Simulation summary

[HSE06] Fe₄Pt₄Ni₅ [P1̄, no. 2], substitutional cobalt impurity at the nickel site (Co_Ni) (next to 4 Fe and 8 Ni), substitution level 1/10 (remark: doubtful: it includes the strain energy of another functional's geometry): energy of substitution = 0.3 eV
[r2SCAN] Nb₄InGaB₂ [P6̄m2, no. 187], substitutional lead impurity at the indium site (Pb_In), substitution level 1/4: energy of substitution = 0.3 eV
[r2SCAN+rVV10] YAlGe [I4/mmm], Cd substituting for Al, 1 in 10: energy of substitution = 0.3 eV
[AM05] LaZnSbS [R3̄m, no. 166], substitutional scandium impurity at the lanthanum site (Sc_La), substitution level 1/8 (remark: doubtful: it includes the strain energy of another functional's geometry): energy of substitution = 1.1 eV